B2GP-PLYP-D3(BJ)//ωB97X-D3(BJ) gives the process CHFI₂(g) + e⁻ → CHI₂(g) + F⁺(g) + 2e⁻ (remark: this method's mean absolute error is over its lab check's limit) a thermodynamic energy threshold E_thr at 0 K of 21.72 eV.